{"formula": "fluorine-terminated m-HfO2(001) with a bridging F density of 7.6 nm⁻²", "case": "surface Hf atom (bonded to 4 O and 2 F, and to Cl of the adsorbate; 1.0 Å below the adsorbate-free surface's top heavy atom) beside intact adsorbed HfCl4, coverage = 0.95/nm2", "xc": "HSE06 ΔSCF on r2SCAN+rVV10 geometries", "remark": "its lab check passed, but had no case like this; one of several forms of this termination; the surface is metastable, as it has a lower form; its calibration, in a metal, may not carry over; less sure for a transition metal in a compound", "Hf 4f7/2 core-electron binding energy (CEBE) from the adsorbate-free substrate's vacuum level on a scale anchored to one measured line [eV]": 22.65}
{"formula": "amorphous SiO2 with 4.1 Si-CH3 per nm²", "case": "Hf atom (bonded to 4 Br, and to 2 O of the surface) of intact adsorbed HfBr4, coverage 0.69 per nm²", "xc": "HSE06 ΔSCF on r2SCAN+rVV10 geometries", "remark": "its lab check passed, but had no case like this; one small patch, and a learned potential made the glass; its calibration, in a metal, may not carry over; less sure for a transition metal in a compound", "Hf 4f7/2 core-electron binding energy (CEBE) from the adsorbate-free substrate's vacuum level on a scale anchored to one measured line [eV]": 22.07}